Simulation summary

| Crystal | Space group | System | Theory | Remark | Result |
|---|---|---|---|---|---|
| SiO2-on-Si3N4 structure | - | interstitial O (charge 0; 0.5 Å into the amorphous Si3N4 from the interface; nearest its centre are O at 0.0 Å, Si at 1.6 Å and Si at 1.6 Å) in a stack | PBEsol on HSE06 geometries | atoms' shifts narrowly missed their lab check; one small model of the interface | defect-induced initial-state N 1s core-level shift for one atom 3.0 Å from the defect center 0.14 eV; defect-induced initial-state O 1s core-level shift for one atom 3.3 Å from the defect center -0.04 eV; defect-induced initial-state Si 2p core-level shift for one atom 3.4 Å from the defect center -0.32 eV; defect-induced initial-state N 1s core-level shift for one atom 3.5 Å from the defect center 1.08 eV; defect-induced initial-state O 1s core-level shift for one atom 3.6 Å from the defect center -0.07 eV; defect-induced Si 2p BE shift without final-state effects (one atom 3.7 Å from the defect center, lower signed value of the 2 site types there) -0.14 eV |
| α-Al2O3 | - | carbon–carbon defect pair (CAl–CO), spin-1/2 center with charge 0 and roughly C1 symmetry | HSE06 | - | sum of Al atomic spin populations 0.09 electrons; sum of C atomic spin populations 0.70 electrons; sum of O atomic spin populations 0.21 electrons |
| iPrOH adsorbed on fluorinated bixbyite In2O3(111), with 3.4 bridging F per nm² | - | 0.56 intact molecules per nm² | rev-vdW-DF2//r2SCAN+rVV10 | not checked against measurements | E_slab+ads − E_slab − E_ads,free -1.27 eV |
| P at the coincidence interface of Cu(111) with Ti-terminated TiN(111) | - | most stable site, one solute atom per 0.66 nm², matched at 4:3 surface cells, rotated by 30°, TiN strained by -2.4% and -2.4% | r2SCAN | an idealized interface, with no sites tried inside the TiN | nearest Cu neighbor distance of the P solute 2.33 angstrom; nearest Ti neighbor distance of the P solute 2.61 angstrom; Bader charge of the P solute -1.02 e; Voronoi volume of the P solute 12.0 Å3 |
| Si migration at Rh(110) (toward the bulk) | - | Si coverage 1.6 nm⁻², inward, lowest-energy surface site → lowest-energy site at 2.15–4.3 Å depth | r2SCAN+rVV10 + harmonic transition-state theory on rescaled rev-vdW-DF2 geometries and vibrations | not checked against measurements; a whole plane shifted sideways, so it may depend on the slab's size; the saddle leads to a state with a displaced host atom | log10 k (k in s⁻¹) at 200 °C -32.2; log10 k (k in s⁻¹) at 300 °C -24.4; log10 k (k in s⁻¹) at 400 °C -19.0 |
| dissociation of adsorbed HCl into adsorbed Cl and H on Si-terminated TaSi2(10-12) precovered with 9.2 Cl per nm² | - | slab area 1.53 × 10⁻¹⁴ cm² per cell | optB88-vdW//rev-vdW-DF2 | the same calculation in rev-vdW-DF2 missed its lab check on clean surfaces' barriers; the surface itself rearranges; the layer has a lower arrangement that the search missed; the layer rearranges into a higher form than its reference, and a lower one may exist; may include a further rebuilding of the surface; the layer is metastable | intrinsic activation energy of the surface step, from the adsorbed reactant 1.40 eV |
| β-Si3N4 | - | nitrogen-site selenium (SeN), charge +2, spin 1/2, on the N site with 3 Si at a mean 1.73 Å, about C3h symmetry, nucleus: Si with 3 N at 1.68 to 1.69 Å and 1 Se at 2.25 Å, 2.25 Å from the atom with the most spin, mean of 3 alike | PBEsol on HSE06 geometries | the isotropic part lacks core polarization | isotropic ²⁹Si hyperfine parameter A_iso 6.31 MHz; b(²⁹Si) (A∥ = a + 2b) 0.24 MHz |
| a regular Si atom (as a self-trapping site) near the interface of HfO2/SiO2 on Si(110) | - | 0.2 Å into the amorphous HfO2 from interface 3, the second interface of SiO2 with HfO2, at a site bonded to 4 O | HISS | one site in one model; shallow levels aren't counted | defect charge stable across the Si bandgap 0.00 e |
| the reaction Al(CH3CH(CH2)CH3)3Cl* → Al(CH3CH(CH2)CH3)3* + Cl* on Al-terminated D023-ZrAl3(110) | - | - | optB88-vdW//rev-vdW-DF2 | the same calculation in rev-vdW-DF2 missed its lab check; a reactant or product has no intact minimum | intrinsic activation energy of the surface step, from the adsorbed reactant 0.37 eV |
| H interstitial in amorphous In-Ga-Zn-O (In:Ga:Zn = 3:1:2) | - | 168-atom cell, configuration 7 | r2SCAN + transition-state theory | a learned potential made the glass; not checked against measurements | kinetic isotope effect for diffusion, D_H/D_D, at 100 °C 1.7; kinetic isotope effect for diffusion, D_H/D_D, at 200 °C 1.7 |
| monoclinic HfO2 | P21/c, monoclinic | fluorine–tin defect pair (FO–SnHf), charge 0, spin 1/2, on the O site with 3 Hf at a mean 2.08 Å, about C1 symmetry, nucleus: O with 3 Hf at 2.13 to 2.21 Å and 1 Sn at 2.21 Å, 2.21 Å from the atom with the most spin | HSE06 | this charge is never the stable one | ¹⁷O hyperfine coupling (A_xx + A_yy + A_zz)/3 -94.7 MHz; ¹⁷O anisotropic HFCC A_aniso (A∥ = A_iso + 2A_aniso) -12.9 MHz; ¹⁷O NQCC -1.23 MHz; η_EFG 0.33; site spin magnetisation (Voronoi-cell integration) 0.092 electrons; PAW-sphere s spin population of the atom 0.011 electrons |
| Ga-vacancy defect near the interface of a pseudomorphically strained Al0.25Ga0.75N epilayer on GaN(0001) | - | 4.2 Å from interface 1 toward the Al0.25Ga0.75N interior, Ga-face ((0001)) GaN abutting Al0.25Ga0.75N, 4 N neighbour shell | HISS | one site in one model; a metastable level in HSE06; the defect moves or rebonds away from this site; a broken-symmetry spin state; the same calculation in HSE06 missed its lab check | +2/+1 CTL relative to the GaN VBM 0.39 eV |